Crystal & Symmetry & System & Theory & Remark & Surface energy per unit area [J/m²] \\
\hline
orthorhombic SnNi5As2 & Immm & (001) slab, t_film = 16.7 Å & GGA-PBEsol & - & 1.3 \\
tetragonal CdLi2SiS4 & I-4 & (100) slab, t_film = 8.4 Å & HSE06 hybrid DFT & - & 0.6 \\
Lu2O3 & R-3c & (0001) surface, 7.4 Å film & GGA-PBEsol & - & 1.7 \\
tetragonal Zn3CuHf4 & P4/mmm & (110) slab, t_film = 4.6 Å & HSE06 hybrid DFT & doubtful: it includes the strain energy of another functional's geometry & 1.9 \\
tetragonal AlSc2Si2 & P4/mbm & (100) slab, t_film = 16.4 Å & HSE06 hybrid DFT & doubtful: it includes the strain energy of another functional's geometry & 1.5 \\
orthorhombic CoSi & Pnma & (100) slab, t_film = 10.6 Å & HSE06 hybrid DFT & doubtful: it includes the strain energy of another functional's geometry & 2.2 \\
SrPSe3 & P21/c & (100) surface, 11.5 Å film & vdW-DF3-opt1 & doubtful: it includes the strain energy of another functional's geometry & 0.4 \\
Pb2CdTe3 & Immm & (001) surface, 6.6 Å film & SCAN+rVV10 & doubtful: it includes the strain energy of another functional's geometry & 0.6 \\
monoclinic TiZrC & C2/m & (001) slab, t_film = 10.8 Å & SOGGA & - & 2.6 \\
trigonal Hf3ScC2S2 & P3m1 & (11-20) slab, t_film = 6.7 Å & HSE06 hybrid DFT & doubtful: it includes the strain energy of another functional's geometry & 2.4 \\
hexagonal GaTi4GeN2 & P-6m2 & (11-20) slab, t_film = 7.5 Å & GGA-PBEsol & - & 2.3 \\
Ir4Rh & R-3m & (10-11) surface, 4.7 Å film & GGA-PBEsol & - & 3.1 \\
orthorhombic NiMoP & Pnma & (110) slab, t_film = 9.2 Å & HSE06 hybrid DFT & doubtful: it includes the strain energy of another functional's geometry & 2.1 \\
orthorhombic GaY2Te & Cmcm & (001) slab, t_film = 6.2 Å & HISS & doubtful: it includes the strain energy of another functional's geometry & 1.1 \\
orthorhombic Zn2Fe & Cmcm & (001) slab, t_film = 6.3 Å & r2SCAN meta-GGA & - & 1.4 \\
trigonal Ga2Cu2ScMg & P-3m1 & (11-20) slab, t_film = 4.2 Å & PET-OMat-S (machine-learned potential) & - & 1.2 \\
tetragonal Cu8Si & I4/mmm & (100) slab, t_film = 3.8 Å & PET-OMat-S (machine-learned potential) & - & 1.7 \\
cubic CmAs & Fm-3m & (001) slab, t_film = 14.5 Å & HSE06 hybrid DFT & doubtful: it includes the strain energy of another functional's geometry & 0.6 \\
RbMgBi & P4/nmm & (100) surface, 4.9 Å film & revTPSS & doubtful: it includes the strain energy of another functional's geometry & 0.3 \\
hexagonal SnMn3 & P63/mmc & (0001) slab, t_film = 6.4 Å & DFT-LDA & doubtful: it includes the strain energy of another functional's geometry & 2.3 \\
cubic InZnPtZr & F-43m & (110) slab, t_film = 6.9 Å & r²SCAN+SOC & doubtful: it includes the strain energy of another functional's geometry & 1.1 \\
orthorhombic Ru3Cr & Pmmn & (001) slab, t_film = 9.2 Å & HSE06 hybrid DFT & doubtful: it includes the strain energy of another functional's geometry & 2.7 \\
Ti2Al3 & I4/mmm & (100) surface, 7.0 Å film & GGA-PBEsol & - & 1.7 \\
cubic RuPu & Pm-3m & (110) slab, t_film = 4.7 Å & WC & doubtful: it includes the strain energy of another functional's geometry & 1.3 \\